AlZn3ScO6 (space group No. 160) by r2SCAN → crystal density 4.922 g cm⁻³, avg. NN distance rNN 1.943 angstrom, lattice parameter a 3.216 angstrom, lattice parameter c 41.13 angstrom, mean distance between the aluminum site and the 5 closest atoms 1.869 angstrom
PtSrO3 (space group No. 186) by HSE06 → crystal density 7.491 g cm⁻³, avg. NN distance rNN 2.104 angstrom, lattice parameter a 5.546 angstrom, lattice parameter c 5.504 angstrom, mean distance between the platinum site and the 6 closest atoms 2.010 angstrom
Pb3S2Cl2 (space group No. 12) by r2SCAN → crystal density 5.567 g cm⁻³, avg. NN distance rNN 2.824 angstrom, lattice parameter a 13.97 angstrom, length of lattice vector b 4.207 angstrom, lattice parameter c 7.922 angstrom, cell angle beta (conventional cell) 104.3 deg
InB3N4 (space group No. 6) by r2SCAN → crystal density 4.853 g cm⁻³, avg. NN distance rNN 1.561 angstrom, lattice parameter a 4.560 angstrom, length of lattice vector b 2.653 angstrom, lattice parameter c 5.791 angstrom, cell angle beta (conventional cell) 96.86 deg
AlLaSeS (space group No. 6) by HSE06 → crystal density 4.969 g cm⁻³, avg. NN distance rNN 2.594 angstrom, lattice parameter a 5.862 angstrom, length of lattice vector b 4.088 angstrom, lattice parameter c 7.724 angstrom, cell angle beta (conventional cell) 90.84 deg
δ-YH2 (space group No. 225) by r2SCAN → crystal density 4.292 g cm⁻³, avg. NN distance rNN 2.252 angstrom, lattice parameter a 5.201 angstrom, average distance between Y and its 8 nearest neighbours 2.252 angstrom [experiment: density 4.29 g/cm³ (fcc), a = 5.2 Å (fluorite)]
Rb2Cs4PAs (space group No. 187) by r2SCAN → crystal density 3.710 g cm⁻³, avg. NN distance rNN 3.628 angstrom, lattice parameter a 6.073 angstrom, lattice parameter c 11.33 angstrom, mean distance between the rubidium site and the 3 closest atoms 3.506 angstrom
YLuAl2O6 (space group R-3) by r2SCAN → crystal density 5.533 g cm⁻³, avg. NN distance rNN 1.934 angstrom, lattice parameter a 5.234 angstrom, lattice parameter c 15.71 angstrom, mean distance between the lutetium site and the 6 closest atoms 2.230 angstrom
PtHfBa2O6 (space group No. 225) by r2SCAN → crystal density 9.007 g cm⁻³, avg. NN distance rNN 2.204 angstrom, lattice parameter a 8.187 angstrom, average distance between Ba and its 5 nearest neighbours 2.895 angstrom
PtFe2 (space group No. 227) by PBEsol → crystal density 13.80 g cm⁻³, avg. NN distance rNN 2.490 angstrom, lattice parameter a 6.659 angstrom, mean distance between the platinum site and the 16 closest atoms 2.792 angstrom
Hf2Ti2GeSi (space group P4mm) by r2SCAN → crystal density 8.813 g cm⁻³, avg. NN distance rNN 2.701 angstrom, lattice parameter a 3.779 angstrom, lattice parameter c 7.301 angstrom, mean distance between the hafnium site and the 5 closest atoms 2.769 angstrom
PtCaF (space group No. 166) by r2SCAN → crystal density 7.487 g cm⁻³, avg. NN distance rNN 2.326 angstrom, lattice parameter a 4.232 angstrom, lattice parameter c 21.80 angstrom, mean distance between the calcium site and the 4 closest atoms 2.505 angstrom
SnZnS2 (space group No. 12) by r2SCAN → crystal density 4.968 g cm⁻³, avg. NN distance rNN 2.594 angstrom, lattice parameter a 12.60 angstrom, length of lattice vector b 3.803 angstrom, lattice parameter c 7.034 angstrom, cell angle beta (conventional cell) 99.96 deg
GaAlIn3Sc3N8 (space group No. 10) by r2SCAN → crystal density 6.346 g cm⁻³, avg. NN distance rNN 2.193 angstrom, lattice parameter a 5.461 angstrom, length of lattice vector b 6.347 angstrom, lattice parameter c 5.519 angstrom, cell angle beta (conventional cell) 109.8 deg
CaO (space group No. 186) by r2SCAN+rVV10 → crystal density 2.890 g cm⁻³, avg. NN distance rNN 2.260 angstrom, lattice parameter a 3.912 angstrom, lattice parameter c 9.724 angstrom, mean distance between the calcium site and the 4 closest atoms 2.282 angstrom [experiment: CaO (lime, cubic, Fm-3m): density 3.32 g/cm³]
Zn4Mg2S2Te3Se (space group No. 5) by r2SCAN → crystal density 4.513 g cm⁻³, avg. NN distance rNN 2.491 angstrom, lattice parameter a 5.917 angstrom, length of lattice vector b 17.58 angstrom, lattice parameter c 5.915 angstrom, cell angle beta (conventional cell) 90.39 deg